DFT results

PET-OMAD-S (machine-learned potential) gives tetragonal Ba2Sr2Se3Te in I4/mmm a volume of 34.5 Å³ per atom.
DFT (r2SCAN) predicts that orthorhombic NbRhNi2 in Pmmn has a volume of 12.9 Å³ per atom.
DFT (r2SCAN) predicts that tetragonal V6CrMo3Al2 in I4mm has a volume of 14.0 Å³ per atom.
MS-B86bl gives Ru3Ir in Pmmn a volume of 13.6 Å³ per atom.